crystal; symmetry; case; method; remark; result
gaseous Rh(C2H4)(CO); -; name: carbonyl(ethylene)rhodium; G0W0@ωB97X-D3(BJ)//ωB97X-D3(BJ); not checked against measurements; "binding energy of occupied level 13, counted from the highest, with levels of like energy grouped 18.6 eV; binding energy of occupied level 14, counted from the highest, with levels of like energy grouped 19.5 eV; binding energy of occupied level 15, counted from the highest, with levels of like energy grouped 24.3 eV; binding energy of occupied level 16, counted from the highest, with levels of like energy grouped 34.4 eV"
solid Rh(C8H13O3)3 (C8H13O3 has SMILES CC([O-])=CC(=O)OC(C)(C)C); -; molecular crystal, space group P21/c, 4 formula units per primitive cell, hypothetical packing copied from the Fe analogue; rev-vdW-DF2; "this method missed its lab check on differences between like compounds; this functional's sublimation energies depend on the pseudopotentials"; "sublimation energy excluding zero-point and thermal contributions 160.4 kJ/mol; heat of sublimation at 298 K (approximated as static energy − 2RT) 155.4 kJ/mol; cohesive energy of the crystal relative to unrelaxed molecules 173.2 kJ/mol; negative of the intramolecular strain energy in the crystal -12.8 kJ/mol"
ferroelectric NbLiO3; R3c, #161; Pd-on-Nb substitution; r2SCAN; the spin is unsure; local magnetic moment on the Pd atom in charge state -4, within its PAW sphere 0.79 μ_B
CH3CH2I(ads) → CH2CH2I(ads) + H(ads) on Ru(0001) at a C2H5 precoverage of 4.9 nm⁻²; -; 1.02 nm² cell; optB88-vdW//rev-vdW-DF2; "the same calculation in rev-vdW-DF2 missed its lab check on clean surfaces' barriers; the layer has a lower arrangement that the search missed; the barrier may be too high, as the path starts above the reactants' lowest state; the search may have missed a lower arrangement of the layer"; activation barrier relative to the adsorbed reactant 1.13 eV
bare Au(111); -; reaction N2H4 → NHNH2* + H* (dissociative adsorption), 1.16 nm² cell; r2SCAN+rVV10; not checked against measurements; "energy of adsorption before reaction, with negative values for bound states -0.87 eV; energy of reaction, from isolated reactants to product 0.53 eV; reaction energy at the most stable site found, from separated reactants to product 0.28 eV"
aqueous oxidation of the Ge-Ge bond of GeH3-GeH3 (a cluster model of germanium) by H2O2 with F⁻; -; 3 further explicit waters, etchant at 1 mol/L, its parts already together, one-step oxidation; ωB97M-V/C-PCM//B3LYP-D4; "this method missed its lab check; ωB97M-V's barriers for Ge and SiGe are far above those from measured etch rates"; "free energy of activation ΔG_act (25 °C, max. rise from reactants or any prior minimum) 158.6 kJ/mol; log10 of the Eyring rate constant per bond (s⁻¹) at 25 °C and 1 M preassociated etchant -15.0"
low-cristobalite SiO2(101) (single-silanol coverage: 4.9 nm⁻²); -; band of the O-H stretch of OH bonded to Hf and Si (one mode per cell) at the reacting site after the step O-Hf(OMe)3* + H2O → O-Hf(OH)(OMe)2* + MeOH (earlier: Hf(OMe)4 monomer binds at O-H and loses OMe as MeOH), 1.6 nm² cell; PBEsol; "not checked against measurements; the product may have lower forms"; IR intensity per cell from the dynamic dipole normal to the surface 19 km/mol
Si2Cl6* → SiCl2SiCl3* + Cl* on Si-terminated C54-TiSi2(111) with 8.8 Br/nm² preadsorbed; -; 1.36 nm² cell; RPBE//rev-vdW-DF2; "the surface itself rearranges; the layer rearranges into a lower form than its reference; the layer has a lower arrangement that the search missed; the barrier may be too high, as the path starts above the reactants' lowest state; counts from the reactant's rearranged layer; the top may be too high, as its layer is in a higher form than the reactant's; the search may have missed a lower arrangement of the layer; may include a further rebuilding of the surface; the layer is metastable; the barrier may be too low, as DFT didn't follow the whole path; the reactant is unbound in this method, so this means little"; activation barrier relative to the adsorbed reactant 3.84 eV